HSE06 gives Zr_{Ga}–V_{Ga} in beta-gallium oxide (C2/m, no. 12) (occupying the Ga(4 O, mean 1.84 Å) and Ga(6 O, mean 2.00 Å) sites, net magnetization 1 μB in charge state -1 and 0 μB in charge state -2, metastable configuration in charge states -1 and -2) (remark: one charge is never the lowest (negative U)) a transition level above valence band (-1/-2) of 2.09 eV and a transition level below conduction band (-1/-2) of 2.12 eV. r2SCAN+rVV10 gives a polar Pca2_1 ZrO2(001) slab between the (0001) faces of two ruthenium electrodes shorted together (8 cation planes thick, hcp Ru strained to fit the film, abrupt single-domain model, polarization counted from cubic fluorite, polarized from bottom to top, with one O moved from the film's outermost layer into the electrode at the top interface, one per 80 Å², neutral cell, planes counted from the interface that the polarization points away from) (remark: not checked against measurements; the electrode is strained by up to 5.5%) a density of states at the Fermi level in cation plane 7 of 0.0069 per eV per cation and a density of states at the Fermi level in cation plane 8 of 0.13 per eV per cation. ωB97X-D3(BJ) predicts that the gas-phase formation of W(NH2)2Br3 and HBr from W(NH2)Br4 and NH3 by protonolysis has a W-Br distance (reacting bond in the first reactant) of 2.40 Å, a W-Br Mayer bond order (reacting bond in the first reactant) of 1.15, a Hirshfeld charge on the W in the first reactant of 0.46 e, a H-N distance (reacting bond in the second reactant) of 1.01 Å and a H-N Mayer bond order (reacting bond in the second reactant) of 1.00. PBEsol on r2SCAN geometries gives vacancy-mediated migration of Sc in palladium silicide (P-62m, no. 189) (substituting for Pd, as a complex with a vacant Pd site) (remark: the same calculation in r2SCAN missed its lab check) an activation energy of diffusion at a fixed vacancy concentration of 1.26 eV. LC-ωPBE-D3(BJ)/SMD//B3LYP-D4 gives the aqueous Si-Si bond oxidation reaction SiF3-SiH2SiH3 + H2O2 (cluster model of silicon) (3 extra explicit H2O, [etchant] = 1 M, multistep oxidation pathway) (remark: this method missed its lab check) a Gibbs energy barrier at 25 °C (largest rise from the reactants or any minimum reached first) of 75.9 kJ/mol and a log10 of the Eyring rate per bond in s⁻¹ (25 °C, 1 mol/L of etchant) of -0.5. r2SCAN gives Se on P's site in zinc-blende GaP (F-43m) (charge +1) (remark: such values missed their lab check, which had only other elements; one k-point can split like atoms by about 0.3 eV) an initial-state Ga 2p binding-energy shift from the perfect crystal (mean over 4 atoms 2.5 Å from the defect's centre) of 0.69 eV and an initial-state P 2p binding-energy shift from the perfect crystal (mean over 11 atoms 3.9 Å from the defect's centre) of 0.33 eV. PBEsol gives an isolated Ta adatom on monolayer WSe2 under 1.5% biaxial tensile strain (remark: the same calculation in r2SCAN+rVV10 missed its lab check on barriers; a closer site of lower spin may have been missed; the adatom is metastable, as it's lower once it enters or rearranges the surface; it may sink or react before it hops) a hopping diffusion barrier in the easiest direction of 0.786 eV. HSE06 gives Sc_{Mg}–V_{Mg} in periclase (magnesium oxide) (charge 0, spin 1/2, about Cs symmetry, nucleus: O with 5 Mg at 2.00 to 2.06 Å, 3.06 Å from the atom with the most spin, mean of 2 alike) (remark: HSE06, which gave the structure, may spread the hole too far) an isotropic ¹⁷O hyperfine coupling a of -3.44 MHz, an axial ¹⁷O hyperfine coupling b (A∥ = a + 2b) of -5.46 MHz, a quadrupole coupling eQVzz/h of ¹⁷O of 1.12 MHz, a field-gradient asymmetry η of 0.45, a net spin on the atom (in its Voronoi cell) of 0.031 electrons and a net s spin on the atom (in its PAW sphere) of 0.001 electrons. rev-vdW-DF2 gives *H2O → *OH + *H on C2H5*-precovered Ru(10-15), 5.9 C2H5* nm⁻² (in-plane cell area 1.35 nm²) (remark: this method missed its lab check on clean surfaces' barriers; the layer has a lower arrangement that the search missed; the search may have missed a lower arrangement of the layer; any barrier to entering the layer is left out) an energy of the transition state relative to the gas-phase reactant of 0.28 eV. r2SCAN on HSE06 geometries gives F_{O}–Y_{Hf} in zircon-type hafnium silicate (charge +1, spin 1/2, about Cs symmetry, nucleus: Si with 4 O at 1.60 to 1.69 Å, 1.69 Å from the atom with the most spin) a net spin on the atom (in its Voronoi cell) of -0.013 electrons. r2SCAN predicts that interstitial Zn at the As core of the perfect 60° dislocation in GaAs (F-43m) (Burgers vector 1/2⟨110⟩, line along ⟨110⟩, glide plane (111), core structure: glide set, with a 5/7 ring and a single period, one defect per 16.0 Å of line) (remark: this method missed its lab check in Si; the core shifts or is rebuilt, so it depends on the defects' spacing) has a binding energy to the dislocation (positive if they attract, Fermi level at mid-gap, charge 0 at the core and +2 in the bulk) of 2.05 eV, a binding energy to the dislocation (positive if they attract, charge +2) of 1.69 eV, a binding energy to the dislocation (positive if they attract, charge +1) of 2.03 eV and a binding energy to the dislocation (positive if they attract, charge 0) of 2.19 eV. ωB97M-V/SMD//B3LYP-D4 gives the first transition state in the aqueous oxidation of the Si-Si bond of SiF3-SiH(SiH3)2 (a cluster model of silicon) by peracetic acid (3 further explicit waters, etchant at 1 mol/L, multistep oxidation; at this point: Si-O forms and H transfer) a Si-Si Wiberg bond order (bond to the leaving group) of 0.91, an intrinsic atomic orbital charge on the central Si of 1.66 e, an intrinsic atomic orbital charge on the leaving Si of -0.08 e and a Si-O Wiberg bond order (forming bond) of 0.27.